| compound | case | method | remark | result |
|---|---|---|---|---|
| AlN(0001) with adsorbed H | reaction CH3(g) + H* → CH4(g) (abstraction by a radical) at a surface Al atom, 3/4 ML H, 1.00 nm² supercell | RPBE//r2SCAN+rVV10 | not checked against measurements | adsorption energy before reaction (negative if bound) -0.53 eV; reaction energy with both reactants and products at infinite separation -1.15 eV; ΔE_rxn from the separated reactants to the adsorbed products, prior to desorption -1.13 eV; desorption energy of the gaseous product -0.02 eV |
| α-cristobalite SiO2(101) with 4.9 single silanols per nm² | etch step (*O)3HfF + H2O(g) → (*O)2HfF(OH)···*OH (H2O adding across the Hf-O back bond; Hf in place of the reacting Si atom), 1.63 nm² cell | RPBE//r2SCAN+rVV10 | not checked against measurements | reactant adsorption energy (negative if bound) -0.52 eV; ΔE (separated reactants → product) 0.18 eV; product energy relative to the separated reactants at the best site found -0.17 eV |
| clean GaAs(110) surface | reaction AsH3(g) → AsH2* + H* (dissociative adsorption; AsH2 goes to the Ga atom and H to the As atom) at two top atoms that surface each other across a trough (bare Ga and bare As), in-plane supercell area 1.35 nm² | ωB97M-V//r2SCAN+rVV10 | not checked against measurements | adsorption energy before reaction (negative if bound) -0.67 eV; reaction energy ΔE, separated reactants → product -0.42 eV |
| H-covered Si(111) with one adatom bound to each topmost Si | etch step (*Si)3Si(NH2) + HF(g) → (*Si)2SiF(NH2) + *SiH (HF breaking the Si-Si back bond), A_cell = 1.15 nm² | HSE06-D3(BJ)//r2SCAN+rVV10 with a CCSD(T) cluster correction | not checked against measurements | reactant adsorption energy (negative if bound) -0.44 eV; ΔE (separated reactants → product) -0.32 eV |
| β-Si3N4(0001) with 6.0 NH2 and 6.0 NH per nm² | reaction N-SiHCl2* + NH3 → N-SiHCl(NH2)* + HCl (co-reactant's ligand exchange; following N-H* + SiHCl3 → N-SiHCl2* + HCl; the grafted Si is bonded to one NH of the surface), 1.50 nm² cell | ωB97M-V//r2SCAN+rVV10 with a CCSD(T) cluster correction | not checked against measurements | adsorption energy before reaction (negative if bound) -0.34 eV; reaction energy with both reactants and products at infinite separation 0.43 eV; ΔE_rxn from the separated reactants to the adsorbed products, prior to desorption 0.14 eV; desorption energy of the gaseous product 0.29 eV |
| (2×1) phase of H-covered Si(001) | reaction Si2H6(g) + H* → SiH3* + SiH4(g) (exchange with a surface group; the two bonds swap partners) at a surface Ge atom next to Ge, in-plane supercell area 2.36 nm² | rev-vdW-DF2//r2SCAN+rVV10 | not checked against measurements | adsorption energy before reaction (negative if bound) -0.34 eV; reaction energy with both reactants and products at infinite separation -0.44 eV; ΔE_rxn from the separated reactants to the adsorbed products, prior to desorption -0.66 eV; desorption energy of the gaseous product 0.22 eV |
| bare α-Al2O3(1-102) | etch step HCl(g) → Cl (on 1 Al) + H (on 1 O) (HCl splitting its H-Cl bond, starting over Al and O), 1.22 nm² cell | RPBE//r2SCAN+rVV10 | not checked against measurements | adsorption energy before reaction (negative if bound) -0.07 eV; ΔE_rxn (separated reactants → product) -1.46 eV |
| H-precovered 4H-SiC(000-1) surface with bilayer steps, bare only where the reaction needs open sites | reaction SiH4(g) → SiH3* + H* (dissociative adsorption) at two neighbouring atoms of a step's edge (bare Si and bare Si), in-plane supercell area 2.62 nm² | RPBE//r2SCAN+rVV10 | not checked against measurements; a structure isn't fully relaxed; its electronic state is in doubt | adsorption energy before reaction (negative if bound) 0.08 eV; reaction energy ΔE, separated reactants → product -2.30 eV |
| clean Ge(001)-(2×1) | reaction SiHCl3(g) → SiCl3* + H* (dissociative adsorption) at neighbouring atoms of two dimers in one row (bare Ge and bare Ge), in-plane supercell area 2.56 nm² | RPBE//r2SCAN+rVV10 | not checked against measurements | adsorption energy before reaction (negative if bound) 0.25 eV; reaction energy ΔE, separated reactants → product -0.58 eV |
| bare amorphous HfO2 | ligand transfer O* + NbF5 → O-NbF4* + F*, which hands F to a top Hf atom (originally bonded to 5 O), 1.19 nm² cell | RPBE//r2SCAN+rVV10 | not checked against measurements; a ligand has nearly transferred in the adsorbed state; one patch of a glass that a learned potential made | adsorption energy before reaction (negative if bound) -1.67 eV |
| clean GaN(10-10) surface | reaction GeH4(g) → GeH3* + H* (dissociative adsorption; GeH3 goes to the N atom and H to the Ga atom) at two bonded surface atoms (bare Ga and bare N), in-plane supercell area 1.32 nm² | RPBE//r2SCAN+rVV10 | not checked against measurements | adsorption energy before reaction (negative if bound) 0.08 eV; reaction energy ΔE, separated reactants → product -1.15 eV; energy of the product at the best site found, relative to the separated reactants -1.74 eV |